First-principles data

formula & symmetry & system & functional & remark & result \\
\hline
magnesium oxide MgO & - & complex formed by a vacant O site and Ti replacing Mg, charge +1, spin 1/2, about C2v symmetry, nucleus: O with 1 Ti at 2.10 Å and 5 Mg at 2.11 to 2.13 Å, 2.1 Å from the atom with the most spin, mean of 2 alike & DD-PBE0 on HSE06 geometries & - & isotropic ¹⁷O hyperfine coupling a -1.95 MHz; axial ¹⁷O hyperfine coupling b (A∥ = a + 2b) -5.22 MHz; quadrupole coupling eQVzz/h of ¹⁷O 0.77 MHz; net spin on the atom (in its Voronoi cell) 0.035 electrons \\
m-HfO2 & - & complex formed by Sn replacing Hf and Ca replacing Hf, charge -1, spin 1/2, about C1 symmetry, nucleus: O with 3 Hf at 2.05 to 2.13 Å, 4.93 Å from the atom with the most spin & HSE06 & this charge is never the stable one & isotropic ¹⁷O hyperfine coupling a -3.12 MHz; axial ¹⁷O hyperfine coupling b (A∥ = a + 2b) -2.92 MHz; net spin on the atom (in its Voronoi cell) 0.016 electrons; net p spin on the atom (in its PAW sphere) 0.014 electrons \\
corundum (Al2O3) & - & Mn replacing Al, charge 0, spin 2, about C1 symmetry, nucleus: O with 3 Al at 1.83 to 1.94 Å and 1 Mn at 1.96 Å, 1.96 Å from the atom with the most spin & HSE06 & - & isotropic ¹⁷O hyperfine coupling a -8.86 MHz; axial ¹⁷O hyperfine coupling b (A∥ = a + 2b) -1.04 MHz; quadrupole coupling eQVzz/h of ¹⁷O 2.24 MHz; field-gradient asymmetry η 0.41; net spin on the atom (in its Voronoi cell) 0.065 electrons; net s spin on the atom (in its PAW sphere) 0.004 electrons \\
monoclinic Ga2O3 & - & complex formed by a vacant O site and Ca replacing Ga, charge 0, spin 1/2, on the O site with 3 Ga at a mean 1.91 Å and the Ga site with 6 O at a mean 2.00 Å, about C1 symmetry, nucleus: O with 3 Ga at 1.85 to 1.97 Å, 1.85 Å from the atom with the most spin & r2SCAN on HSE06 geometries & this charge is never the stable one; in a test radical the isotropic part was over 25% off the all-electron value & isotropic ¹⁷O hyperfine coupling a -61.7 MHz; axial ¹⁷O hyperfine coupling b (A∥ = a + 2b) -11.3 MHz \\
monoclinic ZrO2 & P21/c & Ge on Zr's site next to a vacancy of O, charge -1, spin 1/2, on the O site with 3 Zr at a mean 2.09 Å, about C1 symmetry, nucleus: O with 3 Zr at 2.07 to 2.16 Å, 2.93 Å from the atom with the most spin & r2SCAN on HSE06 geometries & in a test radical the isotropic part was over 25% off the all-electron value & isotropic ¹⁷O hyperfine coupling a -16.1 MHz; axial ¹⁷O hyperfine coupling b (A∥ = a + 2b) -2.29 MHz \\
tetragonal GeO2 & - & Tc replacing Ge, charge -1, spin 1, about D2h symmetry, nucleus: O with 2 Ge at 1.84 Å and 1 Tc at 2.00 Å, 2.0 Å from the atom with the most spin, mean of 2 alike & r2SCAN on HSE06 geometries & in a test radical the isotropic part was over 25% off the all-electron value & isotropic ¹⁷O hyperfine coupling a -0.27 MHz; axial ¹⁷O hyperfine coupling b (A∥ = a + 2b) -2.88 MHz \\
HfSiO4 & I41/amd & B on Si's site next to F on O's site, charge +1, spin 1/2, about Cs symmetry, nucleus: O with 1 Si at 1.63 Å and 2 Hf at 2.09 to 2.34 Å, 2.85 Å from the atom with the most spin, mean of 2 alike & r2SCAN on HSE06 geometries & in a test radical the isotropic part was over 25% off the all-electron value & isotropic ¹⁷O hyperfine coupling a -4.67 MHz; axial ¹⁷O hyperfine coupling b (A∥ = a + 2b) -4.81 MHz \\
ordered Hf0.5Zr0.5O2 & No. 7 & Ta replacing Hf, polar orthorhombic phase, Hf and Zr in alternate (001) planes, charge -2, spin 1/2, about C1 symmetry, nucleus: O with 2 Hf at 2.13 to 2.26 Å and 2 Zr at 2.15 to 2.25 Å, 3.7 Å from the atom with the most spin & DD-PBE0 on HSE06 geometries & this charge is never the stable one & isotropic ¹⁷O hyperfine coupling a -6.74 MHz; axial ¹⁷O hyperfine coupling b (A∥ = a + 2b) -1.50 MHz; quadrupole coupling eQVzz/h of ¹⁷O -1.46 MHz; net spin on the atom (in its Voronoi cell) 0.022 electrons \\
cubic Y2O3 & No. 206 & complex formed by the H interstitial and a vacant Y site, charge -1, spin 1/2, on the Y site with 6 O at a mean 2.28 Å, about C1 symmetry, nucleus: O with 3 Y at 2.15 to 2.19 Å, 3.25 Å from the atom with the most spin, mean of 2 alike & r2SCAN on HSE06 geometries & this charge is never the stable one; in a test radical the isotropic part was over 25% off the all-electron value & isotropic ¹⁷O hyperfine coupling a -5.49 MHz; axial ¹⁷O hyperfine coupling b (A∥ = a + 2b) -6.02 MHz \\
low quartz (SiO2) & - & complex formed by the Li interstitial and Mg replacing Si, charge +1, spin 1, about C2 symmetry, nucleus: O with 2 Si at 1.59 to 1.64 Å, 2.52 Å from the atom with the most spin, mean of 2 alike & r2SCAN on HSE06 geometries & the ground state is unsure; in a test radical the isotropic part was over 25% off the all-electron value & isotropic ¹⁷O hyperfine coupling a -2.47 MHz; axial ¹⁷O hyperfine coupling b (A∥ = a + 2b) -6.01 MHz \\